DFT results

methylated a-SiO2 slab modeling SiOCH, bearing 2.8 Si-CH3 groups and 1.4 OH groups per nm², reaction O-H* + Si2Cl6 → O-Si(SiCl3)Cl2* + HCl, 1.45 nm² cell by r²SCAN+rVV10 (remark: one patch of a glass that a learned potential made; the slab may have a lower form) -> H–Cl separation at the saddle point for the bond that forms 1.80 angstrom, Si–O separation at the saddle point for the bond that forms 1.78 angstrom, d_TS(O–H) of the bond cleaved in the reaction 1.04 angstrom, d_TS(Si–Cl) of the bond cleaved in the reaction 2.50 angstrom, lower limit of the transition-state imaginary frequency 109 cm^-1, zero-point vibrational energy (ZPVE) correction to the transition-state energy vs separated reactants -0.02 eV
Si(100)-(2×1), with one OH and one H on each dimer, and every OH on the same side of the row, reaction O-H* + SiCl4 → O-SiCl3* + HCl (first ligand exchange), 1.18 nm² cell by r²SCAN+rVV10 -> saddle-point distance R(H···Cl) of the bond formed in the reaction 1.89 angstrom, saddle-point distance R(Si···O) of the bond formed in the reaction 1.74 angstrom, TS bond length of the scissile O-H bond 1.01 angstrom, TS bond length of the scissile Si-Cl bond 2.48 angstrom